compound  space group  method  electron occupation of the 5p subshell per indium atom  band center ε_5p − EF of occupied In states [eV]
MgIrCuIn  F-43m, #216  r²SCAN  2.7  -3.84